Computed values

| Formula | Symmetry | System | Functional | Remark | Valence band maximum below the vacuum level [eV] |
|---|---|---|---|---|---|
| PbRaTeO6(11-20) | P312, No. 149 | 5.5 Å film | r2SCAN | - | 7.11 |
| Ga2In2Se3Te | Pm, No. 6 | sheet, 1 layer | vdW-DF | doubtful | 6.04 |
| SnGeBi2Se5(010) | Cm, No. 8 | 5.8 Å film | optB86b-vdW | - | 4.92 |
| Zn4HgSe2Te3(11-20) | R3m, No. 160 | 8.5 Å film | PBEsol | - | 5.28 |
| MnTeMoO6 | - | S_O (3-fold site) in a sheet, 1 in 24 | r2SCAN | not the ground state; doubtful | 6.15 |
| CuBiSF2 | Cmcm | (100) surface, 7.7 Å film | r2SCAN | - | 5.67 |
| PbZrO4(110) | I4_1md, No. 109 | 4.9 Å film | r²SCAN+rVV10 | - | 7.98 |
| In2BiSbTe6 | - | sheet | HSE03 | doubtful | 5.25 |
| Al2GaAs3(11-20) | P3m1, No. 156 | 6.0 Å film | PBEsol+D3(BJ) | - | 5.30 |
| Pu2O2S | P-3m1 | (10-11) surface, 8.8 Å film | r2SCAN | doubtful: the cell isn't fully relaxed | 2.26 |
| Mg2SiO4 (magnesium orthosilicate) | Fddd, No. 70 | (001) surface, 10.8 Å film | PBEsol | - | 6.85 |
| SrNa2O2(11-20) | P-3m1, No. 164 | 7.5 Å film | PBEsol | - | 3.59 |
| IrNaS2(10-10) | P-3m1, No. 164 | 12.6 Å film | HSE06 | - | 5.17 |
| SrRuPF | P4/nmm | (100) surface, 4.0 Å film | PBEsol | - | 4.08 |
| Be2ZnTe3 | Cc | (010) surface, 18.3 Å film | mBEEF | - | 5.61 |
| GeTe (germanium monotelluride) | P3m1, No. 156 | sheet, 3 layers | rVV10 | doubtful | 4.97 |